Relaxed structures from a DFT study of interstitial O near the interface of amorphous Al2O3 on amorphous In3GaZn2O8

They can include metastable forms and reference structures, such as a clean host or a free molecule. Learned potentials proposed many of the starting structures, and made any amorphous part.

A periodic cell (Al52Ga10In30O159Zn20), relaxed in r2SCAN:
271
Lattice="11 0 0 0 11 0 0 0 26.1985" pbc="T T T"
O 0.387 10.139 0.197
In 8.309 3.507 0.31
O 7.531 9.45 0.259
In 2.537 3.747 0.601
O 5.571 7.113 0.612
Zn 6.903 0.206 0.839
Zn 3.579 0.37 0.777
O 9.27 5.188 0.979
Ga 5.738 5.225 1.056
In 3.493 7.446 1.095
In 9.393 9.144 1.128
O 5.969 3.174 1.156
O 1.347 7.774 1.18
O 3.856 5.202 1.415
In 0.123 6.061 1.435
Zn 0.038 2.485 1.578
O 9.172 2.266 1.711
O 3.288 9.697 1.727
O 3.3 2.063 1.915
Zn 1.349 9.753 1.952
O 1.04 4.014 2.27
O 9.424 7.503 2.44
O 5.844 0.116 2.465
O 0.856 0.842 2.548
O 8.843 10.559 2.585
Zn 8.469 5.716 2.674
In 5.331 2.135 2.816
O 6.54 5.615 2.762
O 3.954 7.268 3.158
Zn 4.107 5.185 3.408
Ga 10.336 0.143 3.491
Ga 2.339 1.567 3.458
Zn 8.856 2.75 3.53
O 0.572 6.539 3.628
O 0.233 9.476 3.619
In 4.3 9.479 3.555
O 7.156 1.98 3.964
O 9.439 4.525 4.013
Ga 10.179 7.748 4.142
O 4.704 3.54 4.232
O 6.162 8.926 4.209
In 7.268 10.707 4.175
O 3.549 0.396 4.271
In 0.645 4.455 4.316
Zn 2.327 7.142 4.282
O 10.021 1.517 4.622
In 6.421 6.886 4.566
O 2.655 5.31 4.83
O 1.77 2.599 4.873
O 8.533 7.141 5.055
O 2.976 8.732 5.21
Zn 1.198 9.492 5.34
O 8.822 10.157 5.61
In 6.327 2.881 5.662
O 6.848 4.994 5.697
O 10.85 8.122 5.903
Zn 4.306 0.509 6.047
O 6.35 0.501 6.01
In 8.957 5.02 6.059
In 3.17 3.888 6.164
O 0.103 4.845 6.317
O 5.197 6.969 6.297
In 9.136 1.041 6.488
Zn 1.195 1.581 6.481
O 4.522 2.375 6.629
O 8.157 2.967 6.782
O 1.263 10.657 6.824
In 8.862 8.422 6.891
Zn 0.4 6.583 7.05
In 3.905 8.286 7.131
Zn 5.87 5.496 7.33
O 10.65 1.861 7.539
O 4.292 10.33 7.624
O 2.122 2.854 7.701
O 9.379 6.442 7.668
O 1.808 7.78 7.842
In 6.423 10.778 8.035
O 4.184 4.728 8.081
O 7.177 8.766 8.098
Ga 0.935 9.488 8.172
O 8.355 0.568 8.421
In 3.982 2.565 8.711
O 10.183 9.152 8.741
O 5.943 1.748 8.925
In 7.791 2.782 8.889
O 6.848 4.822 8.929
In 0.377 3.005 9.037
Zn 8.645 5.61 9.247
O 4.352 8.087 9.283
O 9.493 3.876 9.721
Zn 2.318 7.535 9.778
O 1.776 9.699 9.813
In 3.912 10.155 9.87
O 3.208 1.125 10.038
In 4.878 5.187 10.051
In 6.563 8.245 10.057
In 9.247 0.101 10.223
O 6.024 10.302 10.215
Ga 10.161 8.037 10.27
O 1.812 3.643 10.374
O 8.508 7.19 10.425
O 10.812 1.411 10.455
O 0.558 6.911 10.548
Zn 1.438 0.446 10.686
O 4.622 3.256 10.733
Zn 5.987 1.642 10.942
O 7.979 1.722 10.906
O 3.21 6.282 11.005
O 6.006 6.484 11.193
O 9.858 9.474 11.485
Ga 3.016 2.677 11.581
In 1.453 5.258 11.669
In 9.358 2.997 11.857
O 3.618 9.529 11.999
Zn 7.864 6.25 12.099
In 4.426 7.481 12.274
O 2.069 1.247 12.365
O 6.173 8.658 12.532
O 10.814 4.341 12.558
O 7.909 4.412 12.563
O 5.205 1.288 12.672
O 2.796 4.054 12.829
Zn 5.353 10.398 12.787
Ga 9.815 8.809 13.229
O 9.998 1.453 13.305
O 8.57 7.449 13.466
In 2.324 9.398 13.622
Ga 0.811 1.392 13.653
O 0.513 8.209 13.741
O 3.302 7.509 13.964
Ga 5.821 2.052 14.213
O 5.607 3.893 14.212
Al 7.486 4.171 14.27
Al 10.987 4.253 14.299
Zn 3.746 4.443 14.362
O 7.633 2.379 14.521
In 6.984 8.5 14.473
O 9.138 9.84 14.611
O 6.184 10.44 14.633
O 1.214 10.872 14.617
O 0.859 2.813 14.786
O 1.117 5.48 14.797
O 9.381 4.537 14.989
In 9.125 1.05 15.235
Al 0.683 7.134 15.16
O 7.179 5.653 15.332
O 3.153 9.456 15.639
O 3.911 5.775 15.845
O 5.497 7.64 15.85
Al 3.607 7.671 15.817
O 5.137 1.568 15.923
Al 8.851 5.967 15.942
O 10.067 7.308 15.91
Al 9.396 8.976 16.175
Al 6.054 0.058 16.255
O 2.891 3.537 16.28
Al 5.647 5.801 16.334
Al 1.955 10.569 16.26
O 1.909 7.162 16.401
Al 2.168 5.264 16.515
O 7.821 8.382 16.521
Al 1.148 2.647 16.57
O 10.302 2.092 16.721
O 7.743 0.372 16.761
O 2.027 1.159 16.912
Al 4.414 2.872 16.951
O 0.533 9.622 17.001
O 10.219 10.325 16.97
O 0.506 4.302 17.134
O 5.636 4.16 17.196
O 5.438 9.859 17.377
Al 9.695 3.585 17.462
O 8.788 5.152 17.516
Al 6.326 8.215 17.46
O 7.947 2.865 17.859
O 6.506 6.378 17.94
O 3.964 7.778 17.895
Al 7.169 4.447 18.099
Al 7.876 1.191 18.334
O 2.477 5.327 18.32
O 2.625 10.28 18.255
Al 4.103 9.428 18.412
O 4.149 2.038 18.47
Al 2.496 1.15 18.761
O 1.361 2.586 18.809
Al 0.917 9.611 18.816
Al 2.744 6.946 18.874
Al 1.089 4.405 19.037
O 6.431 0.582 19.188
O 1.386 7.979 19.244
O 6.745 8.543 19.21
O 10.084 3.492 19.258
O 9.281 0.88 19.394
O 10.234 9.099 19.374
O 0.001 5.743 19.509
O 0.795 0.245 19.593
Al 10.825 1.873 19.566
Al 7.172 6.823 19.651
O 7.442 4.764 19.86
Al 10.659 7.434 19.947
Al 5.039 1.549 19.958
Al 9.38 5.055 20.011
O 8.884 6.833 20.018
O 4.509 9.393 20.186
Al 6.361 9.992 20.302
Al 9.47 10.356 20.289
O 3.333 0.902 20.442
O 3.47 6.761 20.487
O 1.861 4.31 20.846
O 5.877 2.858 20.934
O 5.937 6.426 20.887
O 7.957 10.161 21.078
O 0.399 1.942 21.301
Al 6.097 4.672 21.294
Al 4.806 7.776 21.286
O 5.551 0.379 21.424
Al 0.92 0.235 21.517
Al 3.76 10.491 21.524
Al 2.944 5.507 21.586
O 2.033 9.847 21.56
O 9.732 4.707 21.733
O 0.102 7.443 21.671
O 10.373 10.457 21.787
O 6.137 8.787 21.987
Al 1.391 3.123 22.064
O 4.354 4.589 22.185
Al 6.42 1.728 22.255
Al 1.676 8.166 22.396
Al 0.129 5.778 22.561
O 3.605 8.288 22.572
O 8.116 2.154 22.687
Al 7.554 9.499 22.662
O 7.139 4.784 22.816
O 1.917 6.33 22.75
Al 8.701 3.886 22.908
O 2.776 2.422 22.973
O 0.688 4.089 23.297
O 3.944 10.906 23.339
O 1.006 0.451 23.463
Al 4.132 3.426 23.506
O 8.984 8.855 23.489
Al 10.44 9.981 23.465
O 7.035 10.975 23.646
O 5.566 2.38 23.681
Al 2.639 0.91 23.906
O 0.745 8.815 23.882
O 10.137 5.96 24.015
O 5.003 6.411 24.069
Al 8.348 1.224 24.232
Al 6.545 5.718 24.229
Al 4.113 7.866 24.199
Al 5.377 10.743 24.379
Al 9.289 7.374 24.495
O 9.795 0.29 24.585
O 9.282 3.505 24.55
O 7.57 7.061 24.838
O 5.358 9.043 24.827
Al 10.974 4.114 24.898
O 3.999 3.398 25.285
O 2.801 8.035 25.349
Al 0.486 0.717 25.359
O 2.315 0.784 25.589
Al 5.667 2.583 25.601
O 6.569 4.559 25.569
O 7.434 1.753 25.653
Al 1.012 8.455 25.652
O 5.164 0.743 25.835
O 0.358 2.467 25.81
Al 6.541 8.162 25.822
O 10.239 7.862 25.884
O 1.055 5.042 25.975

A periodic cell (Al52Ga10In30O159Zn20), relaxed in r2SCAN:
271
Lattice="11 0 0 0 11 0 0 0 26.1985" pbc="T T T"
O 0.364 10.125 0.199
In 8.291 3.5 0.316
O 7.521 9.446 0.26
In 2.528 3.751 0.61
O 5.559 7.111 0.613
Zn 6.889 0.201 0.838
Zn 3.555 0.368 0.775
O 9.252 5.181 0.984
Ga 5.729 5.223 1.059
In 3.482 7.447 1.099
In 9.384 9.138 1.124
O 5.952 3.17 1.158
O 1.335 7.766 1.18
O 3.846 5.206 1.418
In 0.105 6.057 1.432
Zn 0.03 2.474 1.58
O 9.164 2.256 1.706
O 3.278 9.695 1.727
O 3.289 2.06 1.912
Zn 1.339 9.745 1.952
O 1.029 4.005 2.27
O 9.425 7.498 2.437
O 5.836 0.11 2.465
O 0.852 0.829 2.545
O 8.84 10.552 2.583
Zn 8.461 5.714 2.681
In 5.318 2.127 2.816
O 6.531 5.617 2.762
O 3.948 7.276 3.158
Zn 4.112 5.198 3.41
Ga 10.33 0.134 3.494
Ga 2.33 1.562 3.456
Zn 8.856 2.756 3.521
O 0.574 6.537 3.626
O 0.234 9.471 3.625
In 4.3 9.482 3.552
O 7.155 1.983 3.948
O 9.439 4.527 4.016
Ga 10.187 7.747 4.138
O 4.706 3.548 4.224
O 6.163 8.927 4.205
In 7.271 10.707 4.17
O 3.55 0.4 4.269
In 0.647 4.454 4.317
Zn 2.324 7.146 4.288
O 10.027 1.526 4.603
In 6.428 6.893 4.569
O 2.656 5.313 4.827
O 1.773 2.599 4.869
O 8.544 7.148 5.05
O 2.971 8.741 5.214
Zn 1.195 9.502 5.353
In 6.336 2.898 5.64
O 8.847 10.168 5.592
O 6.859 5.009 5.691
O 10.863 8.118 5.906
Zn 4.321 0.514 6.04
O 6.358 0.497 5.994
In 8.967 5.025 6.065
In 3.179 3.89 6.157
O 0.114 4.854 6.316
O 5.184 6.963 6.284
In 9.155 1.055 6.472
Zn 1.205 1.583 6.484
O 4.543 2.381 6.613
O 8.155 2.974 6.763
O 1.238 10.662 6.845
In 8.89 8.428 6.875
Zn 0.41 6.584 7.063
In 3.909 8.291 7.125
Zn 5.878 5.504 7.325
O 10.647 1.942 7.498
O 4.306 10.337 7.622
O 2.148 2.841 7.692
O 9.388 6.449 7.67
O 1.813 7.777 7.862
O 7.183 8.764 8.032
In 6.445 10.782 8.014
O 4.198 4.73 8.076
Ga 0.951 9.484 8.196
O 8.375 0.573 8.396
In 4.011 2.569 8.691
O 10.203 9.169 8.786
O 5.964 1.732 8.91
In 7.802 2.799 8.866
O 6.864 4.842 8.921
In 0.395 3.028 9.032
Zn 8.666 5.627 9.266
O 4.384 8.083 9.255
O 9.499 3.885 9.713
Zn 2.331 7.54 9.801
O 1.824 9.686 9.825
In 3.96 10.155 9.873
O 3.244 1.128 10.03
In 6.582 8.21 9.966
In 4.879 5.201 10.053
In 9.266 0.112 10.196
O 6.082 10.26 10.215
O 1.859 3.695 10.326
Ga 10.189 8.077 10.339
O 10.846 1.401 10.392
O 8.537 7.226 10.428
O 0.569 6.926 10.603
Zn 1.463 0.442 10.659
O 4.665 3.252 10.702
Zn 5.996 1.671 10.928
O 7.983 1.736 10.875
O 3.242 6.315 11.023
O 6.046 6.505 11.166
Ga 3.024 2.682 11.521
O 9.868 9.546 11.515
In 1.478 5.265 11.703
In 9.337 2.984 11.843
O 3.737 9.546 11.993
Zn 7.914 6.402 12.153
O 2.074 1.264 12.331
In 4.501 7.492 12.286
O 10.954 4.04 12.519
O 8.007 4.537 12.573
O 6.26 8.604 12.643
O 5.316 1.266 12.687
O 2.924 4.058 12.75
Zn 5.524 10.379 12.773
O 9.961 1.344 13.246
Ga 9.878 9.04 13.31
O 8.693 7.611 13.506
Ga 0.782 1.356 13.593
In 2.479 9.482 13.635
O 0.578 8.463 13.759
O 0.928 5.982 13.946
O 3.416 7.547 13.998
Ga 5.876 2.093 14.213
O 5.674 3.941 14.194
Al 7.533 4.241 14.249
Al 0.046 4.161 14.257
Zn 3.827 4.531 14.296
O 7.691 2.456 14.509
In 7.097 8.517 14.581
O 1.307 10.908 14.585
O 6.296 10.453 14.667
O 1.594 4.949 14.787
O 0.724 2.657 14.857
O 9.367 9.964 14.853
O 9.497 4.566 14.984
Al 0.702 7.324 15.094
In 9.137 1.121 15.239
O 7.274 5.698 15.352
O 3.071 9.397 15.719
O 5.204 1.59 15.917
O 4.01 5.765 15.886
O 10.143 7.296 15.929
Al 3.642 7.647 15.857
O 5.595 7.671 15.928
Al 8.962 5.946 15.973
Al 6.097 0.07 16.282
O 2.911 3.487 16.345
O 1.902 7.008 16.289
Al 1.8 10.498 16.277
Al 5.733 5.832 16.376
Al 9.674 9.012 16.36
Al 1.157 2.591 16.615
Al 2.287 5.209 16.581
O 8.004 8.508 16.64
O 7.776 0.403 16.795
O 10.295 1.989 16.847
O 2.013 1.093 16.924
O 0.255 9.696 16.943
Al 4.461 2.863 16.966
O 0.504 4.256 17.142
O 5.681 4.169 17.216
O 5.452 9.857 17.396
Al 9.72 3.547 17.505
O 8.828 5.126 17.534
Al 6.469 8.271 17.495
O 7.965 2.866 17.899
O 3.872 7.752 17.873
O 6.576 6.399 17.962
Al 7.202 4.446 18.127
O 2.55 10.217 18.249
Al 7.87 1.199 18.367
O 2.467 5.314 18.368
Al 4.064 9.404 18.369
O 4.161 1.996 18.458
Al 2.49 1.099 18.739
Al 0.798 9.6 18.69
O 1.368 2.55 18.81
Al 2.674 6.953 18.9
Al 1.063 4.374 19.055
O 6.429 0.576 19.207
O 1.282 7.976 19.17
O 10.108 3.471 19.295
O 6.771 8.546 19.253
O 10.109 9.082 19.288
O 9.27 0.856 19.408
O 10.983 5.729 19.511
O 0.745 0.192 19.581
Al 10.826 1.832 19.56
Al 7.166 6.816 19.688
O 7.442 4.752 19.888
Al 10.623 7.427 19.933
Al 5.022 1.528 19.962
Al 9.377 5.037 20.036
O 8.872 6.814 20.061
O 4.493 9.372 20.162
Al 6.341 9.988 20.32
Al 9.434 10.331 20.298
O 3.31 0.869 20.423
O 3.401 6.779 20.505
O 5.854 2.842 20.942
O 1.831 4.292 20.858
O 5.887 6.405 20.874
O 7.931 10.181 21.112
O 0.398 1.899 21.296
Al 6.07 4.654 21.304
Al 4.775 7.77 21.282
O 5.519 0.364 21.429
Al 0.907 0.188 21.487
Al 3.743 10.469 21.516
Al 2.912 5.493 21.596
O 0.103 7.433 21.649
O 2.029 9.82 21.568
O 9.723 4.686 21.749
O 10.371 10.394 21.77
O 6.12 8.771 21.982
Al 1.365 3.094 22.07
O 4.325 4.575 22.187
Al 6.399 1.709 22.264
Al 1.664 8.149 22.401
Al 0.113 5.765 22.566
O 3.594 8.272 22.581
O 8.093 2.147 22.694
Al 7.527 9.49 22.68
O 7.119 4.78 22.818
O 1.894 6.313 22.77
Al 8.68 3.878 22.919
O 2.754 2.395 22.974
O 0.67 4.067 23.304
O 3.922 10.887 23.338
O 0.972 0.416 23.462
Al 4.103 3.408 23.51
O 8.964 8.851 23.496
Al 10.431 9.972 23.464
O 5.543 2.371 23.684
O 7.005 10.973 23.651
Al 2.607 0.878 23.897
O 0.725 8.791 23.884
O 10.112 5.954 24.007
O 4.985 6.397 24.074
Al 8.326 1.216 24.238
Al 6.529 5.711 24.235
Al 4.102 7.854 24.206
Al 5.349 10.737 24.386
Al 9.273 7.367 24.496
O 9.771 0.278 24.583
O 9.264 3.494 24.558
O 7.554 7.055 24.84
O 5.347 9.034 24.827
Al 10.962 4.084 24.905
O 3.979 3.392 25.288
Al 0.463 0.699 25.361
O 2.788 8.03 25.352
O 2.291 0.761 25.583
Al 5.647 2.578 25.604
O 6.555 4.552 25.571
O 7.413 1.745 25.658
Al 0.997 8.44 25.653
O 5.142 0.738 25.839
O 0.339 2.447 25.81
Al 6.53 8.158 25.826
O 10.226 7.845 25.888
O 1.035 5.028 25.976

A periodic cell (Al52Ga10In30O159Zn20, charge -1, net moment 1 μB), relaxed in r2SCAN:
271
Lattice="11 0 0 0 11 0 0 0 26.1985" pbc="T T T"
O 7.517 9.458 0.247
O 0.372 10.126 0.178
In 8.314 3.51 0.289
In 2.55 3.772 0.605
O 5.571 7.134 0.615
Zn 6.866 0.211 0.808
Zn 3.554 0.382 0.75
Ga 5.749 5.244 1.046
O 9.245 5.191 0.999
O 5.957 3.185 1.137
In 3.486 7.461 1.076
O 1.33 7.765 1.147
In 9.375 9.122 1.118
O 3.865 5.222 1.413
In 0.106 6.055 1.413
Zn 0.046 2.467 1.565
O 9.175 2.268 1.698
O 3.285 9.707 1.714
O 3.304 2.062 1.908
Zn 1.344 9.734 1.936
O 1.04 4.014 2.247
O 9.443 7.496 2.45
O 5.854 0.119 2.459
O 0.869 0.837 2.542
O 8.87 10.527 2.604
Zn 8.476 5.7 2.708
In 5.349 2.14 2.807
O 6.537 5.629 2.767
O 3.936 7.296 3.14
Zn 4.159 5.212 3.411
Ga 10.366 0.121 3.497
Ga 2.356 1.557 3.461
Zn 8.882 2.731 3.53
In 4.312 9.477 3.547
O 0.596 6.54 3.621
O 0.277 9.467 3.641
O 7.173 1.972 3.958
O 9.463 4.507 4.027
O 4.739 3.549 4.219
Ga 10.209 7.745 4.158
O 6.185 8.924 4.186
In 7.3 10.703 4.191
O 3.554 0.381 4.282
In 0.681 4.46 4.305
Zn 2.341 7.15 4.301
O 10.025 1.488 4.623
In 6.48 6.898 4.595
O 2.699 5.314 4.825
O 1.792 2.602 4.87
O 8.578 7.144 5.078
O 3.001 8.732 5.246
Zn 1.228 9.5 5.387
In 6.359 2.879 5.662
O 6.896 4.995 5.7
O 8.838 10.145 5.666
O 10.886 8.118 5.926
O 6.377 0.476 6.014
Zn 4.349 0.49 6.054
In 9.007 4.982 6.093
In 3.202 3.9 6.18
O 0.159 4.875 6.296
O 5.255 6.979 6.317
In 9.209 1.027 6.533
Zn 1.226 1.607 6.512
O 4.551 2.368 6.606
O 8.167 2.948 6.791
O 1.163 10.677 6.873
In 8.915 8.405 6.951
Zn 0.44 6.585 7.077
In 3.949 8.272 7.169
Zn 5.938 5.501 7.347
O 10.655 2.088 7.459
O 4.339 10.316 7.635
O 2.187 2.844 7.722
O 9.416 6.41 7.696
O 1.849 7.768 7.878
In 6.497 10.768 8.046
O 4.25 4.727 8.075
O 7.238 8.755 8.171
Ga 0.957 9.469 8.224
O 8.447 0.555 8.473
In 4.061 2.557 8.701
O 10.232 9.097 8.83
O 6.025 1.742 8.889
In 7.863 2.792 8.915
O 6.914 4.839 8.947
In 0.433 3.007 9.091
Zn 8.7 5.638 9.322
O 4.422 8.075 9.316
O 9.534 3.886 9.798
Zn 2.354 7.509 9.827
O 1.842 9.669 9.834
In 3.969 10.129 9.89
O 3.294 1.108 10.032
In 4.943 5.194 10.07
In 6.644 8.268 10.159
O 6.077 10.343 10.229
In 9.291 0.117 10.329
O 10.914 1.344 10.358
O 1.873 3.663 10.399
Ga 10.243 8.059 10.423
O 8.591 7.199 10.53
Zn 1.526 0.414 10.711
O 4.715 3.241 10.691
O 0.628 6.91 10.665
Zn 6.031 1.564 10.919
O 8.019 1.753 10.94
O 3.27 6.261 11.027
O 6.092 6.466 11.242
Ga 3.115 2.659 11.563
O 9.969 9.524 11.616
In 1.52 5.221 11.79
In 9.36 3.049 11.953
O 3.616 9.5 12.026
O 2.115 1.283 12.341
Zn 7.978 6.314 12.256
In 4.494 7.462 12.284
O 6.2 8.706 12.514
O 5.157 1.3 12.647
O 10.898 4.263 12.668
O 2.969 4.034 12.794
O 8.023 4.495 12.752
Zn 5.291 10.403 12.829
O 10.028 1.407 13.228
Ga 9.935 8.946 13.426
O 8.589 7.682 13.512
Ga 0.845 1.41 13.614
In 2.303 9.248 13.655
O 0.514 8.076 13.869
O 3.425 7.47 13.993
Ga 5.779 2.075 14.179
O 5.66 3.919 14.323
O 7.599 2.272 14.39
Al 7.549 4.122 14.426
Zn 3.756 4.495 14.389
Al 0.005 4.301 14.45
In 7.013 8.563 14.505
O 1.207 10.823 14.493
O 6.214 10.461 14.636
O 0.857 2.758 14.821
O 1.428 5.362 14.76
O 9.963 5.771 14.871
O 9.381 9.978 14.883
In 9.179 1.156 15.209
O 9.341 3.789 15.297
Al 0.549 6.89 15.271
O 7.315 5.652 15.43
O 3.06 9.403 15.674
O 5.206 1.581 15.926
O 4.004 5.785 15.892
Al 3.605 7.644 15.862
O 5.585 7.669 15.862
Al 8.863 6.39 16.183
Al 1.795 10.529 16.196
Al 6.111 0.085 16.261
O 2.965 3.513 16.274
Al 5.727 5.814 16.336
O 1.917 7.066 16.432
O 10.287 7.517 16.406
Al 2.263 5.217 16.49
Al 9.703 9.155 16.469
Al 1.221 2.594 16.585
O 8.017 8.318 16.553
O 7.818 0.333 16.778
O 2.135 1.111 16.816
O 10.384 1.93 16.856
Al 4.484 2.886 16.939
O 0.527 4.272 17.032
O 0.257 9.94 16.968
O 5.684 4.182 17.227
Al 9.713 3.599 17.251
Al 6.431 8.249 17.447
O 5.476 9.861 17.357
O 8.851 5.21 17.568
O 7.98 2.884 17.769
O 6.554 6.422 17.935
O 3.932 7.781 17.851
Al 7.231 4.467 18.077
O 2.588 10.265 18.246
Al 7.887 1.232 18.309
O 2.472 5.29 18.31
Al 4.081 9.431 18.338
O 4.182 2.034 18.437
Al 0.82 9.662 18.647
Al 2.54 1.124 18.671
O 1.401 2.558 18.695
Al 2.63 6.968 18.754
Al 1.048 4.386 18.969
O 10.146 3.511 19.143
O 1.286 8.039 19.132
O 6.439 0.619 19.16
O 6.781 8.574 19.201
O 10.089 9.133 19.204
O 9.262 0.902 19.374
Al 10.83 1.867 19.431
O 0.745 0.227 19.544
O 0.019 5.771 19.459
Al 7.168 6.839 19.645
O 7.436 4.764 19.843
Al 10.625 7.469 19.848
Al 5.038 1.57 19.933
Al 9.395 5.057 19.892
O 8.88 6.839 19.98
O 4.508 9.416 20.13
Al 9.441 10.372 20.247
Al 6.352 10.019 20.267
O 3.32 0.92 20.393
O 3.387 6.814 20.403
O 1.836 4.292 20.787
O 5.891 6.439 20.838
O 5.86 2.878 20.919
O 7.938 10.204 21.068
O 0.398 1.94 21.211
Al 4.755 7.797 21.21
Al 6.081 4.69 21.259
Al 0.909 0.232 21.418
O 5.537 0.404 21.393
Al 2.902 5.521 21.49
O 2.042 9.865 21.541
Al 3.752 10.521 21.468
O 9.723 4.699 21.639
O 0.082 7.494 21.579
O 10.379 10.426 21.72
O 6.108 8.797 21.946
Al 1.36 3.121 22.007
O 4.316 4.62 22.142
Al 6.404 1.754 22.237
Al 1.653 8.17 22.331
Al 0.078 5.797 22.469
O 3.584 8.254 22.54
Al 7.52 9.517 22.632
O 8.098 2.183 22.676
O 1.863 6.323 22.67
O 7.129 4.812 22.786
O 2.747 2.434 22.947
Al 8.71 3.929 22.869
O 0.643 4.079 23.247
O 3.928 10.915 23.297
O 0.967 0.451 23.426
Al 10.436 9.996 23.409
Al 4.096 3.457 23.473
O 8.957 8.889 23.453
O 7.003 10.993 23.623
O 5.54 2.414 23.657
O 0.723 8.81 23.844
Al 2.607 0.905 23.853
O 10.058 6 23.891
O 4.981 6.396 24.097
Al 8.328 1.23 24.204
Al 6.537 5.728 24.21
Al 4.094 7.857 24.166
Al 9.262 7.405 24.441
Al 5.346 10.751 24.351
O 9.772 0.288 24.549
O 9.278 3.531 24.528
O 7.548 7.086 24.81
O 5.333 9.049 24.802
Al 10.996 4.035 24.866
Al 0.469 0.69 25.323
O 3.979 3.419 25.263
O 2.784 8.032 25.323
O 2.301 0.761 25.543
O 7.421 1.766 25.63
Al 5.652 2.605 25.573
O 6.574 4.573 25.556
Al 0.99 8.447 25.615
O 5.147 0.754 25.809
O 0.336 2.43 25.788
Al 6.521 8.175 25.8
O 1.027 5.013 25.944
O 10.215 7.852 25.85
